{"formula": "Ca4 N2 S1", "sg": "Pnma", "case": "start: HSE06", "xc": "GW (G0W0 from HSE06)", "calculated band gap [eV]": 3.45}